DFT results

[DFT-HSE06] wurtzite ZnO doped with 50% Cd on the cation sites, zero external stress, random alloy modelled by one Zn24Cd24O48 SQS (remark: not checked against measurements): k_t² = 11.3 %
[LAK + Landauer transport] F-doped asymmetric (10 -6 -4 1)/(8 -6 -2 -9) grain boundary (70°) in hcp Ru, lowest arrangement found, 7.94 solute atoms per nm² (remark: the same calculation in r2SCAN missed its lab check on pure metals' clean boundaries; the solute changed the boundary's structure; a lower structure may exist): impurity-induced excess boundary resistance (resistance × area) = 0.414 fΩ m², Sharvin-corrected specific resistance = 1.18 fΩ m², average electron reflection coefficient, incident from the (10 -6 -4 1) grain = 62.8 %, average electron reflection coefficient, incident from the (8 -6 -2 -9) grain = 67.3 %, Landauer conductance per unit area = 0.5519 ×10¹⁵ S/m²
[ωB97M-V//ωB97X-D3(BJ)] gas-phase dissociative electron attachment e⁻ + SiMe(NMe2)3 → Si(NMe2)3 + CH3⁻ (remark: not checked against measurements): thermodynamic threshold (T = 0 K) = 3.99 eV
[LC-ωPBE] dangling bond of N3≡Ga• type near the SiO2 interface with both polar faces of GaN, 0.7 Å into the GaN from interface 1, the Ga face, (0001), of GaN against SiO2, total charge 0, reaction: among the atoms of Ga• + HCl, a step that breaks O-H and forms Ga-Cl (remark: one path at one site in one model; a more direct path may be much lower; an end point may not be fully relaxed; the end is hardly a minimum; the products have a lower arrangement; no saddle lies above both ends; not checked against measurements): reverse activation energy = 0.00 eV